ScRu4B4 (I41/acd): calculated and measured properties

Band gap. Calculations give 0.00 eV with r²SCAN. Measurements give 0 eV (B4LuRu4 type, a metal, no gap).